DFT results

Task: estimate the r2SCAN+rVV10 result for a surface N atom (bonded to 3 Si, and to Al of the adsorbate; 0.1 Å below the adsorbate-free surface's top heavy atom) beside reacted AlMe3 (split into CH3Al (on N) and 2 × CH3 (on Si)) on bare β-Si3N4(10-10) (coverage 0.76 per nm²) (remark: other products may be lower).
Answer: shortest bond length N-Si 1.79 Å, longest bond length N-Si 1.80 Å and bond length N-Al (to the adsorbate) 2.20 Å